Calculated properties

crystal	space group	system	method	result
InGaAl₃Sb₅ (indium gallium aluminum antimonide)	Cm	-	DFT-r2SCAN	a-axis lattice constant 22.94 Å; lattice constant b 4.415 Å; cell parameter along the c axis 6.250 Å; ρ 4.767 g/cc; average nearest-neighbor distance ⟨dNN⟩ 2.683 Å; conventional-cell β 105.8 °
NbVMo8Si6	C2	-	DFT-r2SCAN	a-axis lattice constant 10.82 Å; lattice constant b 9.657 Å; cell parameter along the c axis 4.872 Å
scrutinyite (lead dioxide)	-	Se_Pb, 1 out of 8	DFT-r2SCAN	a-axis lattice constant 5.037 Å; lattice constant b 5.928 Å; cell parameter along the c axis 5.469 Å; mean distance between the dopant and its 6 nearest neighbours 2.052 Å; volume change per atom -0.684 %
GeSi₅VW₂	I4mm	-	DFT-r2SCAN	a-axis lattice constant 3.200 Å; cell parameter along the c axis 23.59 Å; ρ 8.683 g/cc; average nearest-neighbor distance ⟨dNN⟩ 2.577 Å; minimum interatomic distance 2.534 Å
CaNiSi3	I4mm	-	DFT-r2SCAN	a-axis lattice constant 4.060 Å; cell parameter along the c axis 9.667 Å; ρ 3.816 g/cc; average nearest-neighbor distance ⟨dNN⟩ 2.421 Å; minimum interatomic distance 2.266 Å
AsIn₆N₂P₃	P3m1	Se_P (site 1 of 3), 1 out of 9	DFT-r2SCAN	a-axis lattice constant 3.997 Å; cell parameter along the c axis 19.83 Å; mean distance between the dopant and its 4 nearest neighbours 2.696 Å; volume change per atom 1.299 %
Pd₈GaGe₂ (palladium gallium germanide)	Immm	Cd_Pd (next to 2 Ga, 2 Ge and 7 Pd), 4.17% Cd-doped	DFT-r2SCAN	a-axis lattice constant 3.949 Å; lattice constant b 7.168 Å; cell parameter along the c axis 11.83 Å; mean distance between the dopant and its 11 nearest neighbours 2.848 Å; volume change per atom 1.222 %
intermetallic Ca₂LaCu	P4mm	-	DFT-PBEsol	a-axis lattice constant 3.598 Å; cell parameter along the c axis 9.423 Å
intermetallic Ta₃Fe	Pm3̄n	-	DFT-r2SCAN	a-axis lattice constant 5.048 Å
ordered Hf₀.₇₅Ti₀.₂₅P	-	film, in (112̄0) orientation,, thickness ≈ 7 Å	DFT-PBEsol	a-axis lattice constant 6.216 Å; lattice constant b 12.12 Å; average nearest-neighbor distance ⟨dNN⟩ 2.450 Å; separation of the outermost nuclei along the surface normal 5.944 Å
NbSbSi	P4/nmm	-	DFT-r2SCAN	a-axis lattice constant 3.655 Å; cell parameter along the c axis 8.214 Å
magnesium orthovanadate	R3̄m	Nb_V, 1 out of 4	DFT-r2SCAN	a-axis lattice constant 6.020 Å; cell parameter along the c axis 13.92 Å; mean distance between the dopant and its 4 nearest neighbours 1.855 Å; volume change per atom 2.372 %